Calculated properties

Compound; Method; Remark; Thermochemical threshold energy at 0 K [eV]
gas-phase dissociative electron attachment e⁻ + RhCp(CO)(OH2) → RhCp(OH2)⁻ (as loosely held pieces) + CO; ωB97M-V//ωB97X-D3(BJ); not checked against measurements; 1.55
gas-phase dissociative ionization e⁻ + ZnMe2(SMe2) → ZnMe(SMe2)⁺ + CH3 + 2 e⁻; ωB97M-V//ωB97X-D3(BJ); not checked against measurements; 8.16
the gas-phase dissociative electron attachment e⁻ + Al(EtCp)Me2 → AlMe2 + EtCp⁻; PBE0-D3(BJ)//ωB97X-D3(BJ); not checked against measurements; 1.65
the gas-phase ion-pair formation e⁻ + CFClBr2 → CFBr2⁺ + Cl⁻ + e⁻; CCSD(T)//ωB97X-D3(BJ); not checked against measurements; 7.65
electron-impact dissociative attachment of CI₃ gas forming CI₂ and I⁻; ωB97M-V//ωB97X-D3(BJ); not checked against measurements; -1.05
gas-phase dissociative electron attachment e⁻ + FNO2 → FNO⁻ (much stretched) + O; B2GP-PLYP-D3(BJ)//ωB97X-D3(BJ); not checked against measurements; 1.49
gas-phase dissociative ionization e⁻ + Si(NMe2)2(NEtMe) → Si(NMe2)2⁺ + NEtMe + 2 e⁻; r2SCAN-D4//ωB97X-D3(BJ); not checked against measurements; 9.23
gas-phase ion-pair formation e⁻ + HBr → Br⁻ + H⁺ + e⁻; r2SCAN-D4//ωB97X-D3(BJ); not checked against measurements; 13.97
gas-phase ion-pair formation e⁻ + AlMe(NHtBu) → Al(NHtBu)⁺ + CH3⁻ + e⁻; ωB97M-V//ωB97X-D3(BJ); not checked against measurements; 9.35
the gas-phase dissociative electron attachment e⁻ + Rh(allyl)(CO)2 → Rh(CO)2 + allyl⁻; B2GP-PLYP-D3(BJ)//ωB97X-D3(BJ); not checked against measurements; 3.04
the gas-phase dissociative electron attachment e⁻ + aniline → C6H6N (SMILES [NH]c1ccccc1) + H⁻; B2GP-PLYP-D3(BJ)//ωB97X-D3(BJ); "not checked against measurements; spin-contaminated"; 3.48
gas-phase DEA channel MoO₂(NH₂) + e⁻ → MoO₂⁻ + NH₂; ωB97M-V//ωB97X-D3(BJ); not checked against measurements; 2.10
electron-induced heterolytic cleavage MoH₂Cl₃ → MoHCl₃⁺ + H⁻ in the gas phase; r2SCAN-D4//ωB97X-D3(BJ); not checked against measurements; 9.97
gas-phase reaction e + SiCl₂(OH₂) → H₂O⁺ + SiCl₂ + 2e; B2GP-PLYP-D3(BJ)//ωB97X-D3(BJ); not checked against measurements; 12.90
gas-phase dissociative electron attachment e⁻ + SnMe3(SMe) → SnMe3⁻ + SMe; ωB97M-V//ωB97X-D3(BJ); not checked against measurements; 1.52
gas-phase dissociative electron attachment e⁻ + GaCpMe2 → GaCpMe⁻ (rearranged) + CH3; ωB97M-V//ωB97X-D3(BJ); not checked against measurements; 1.44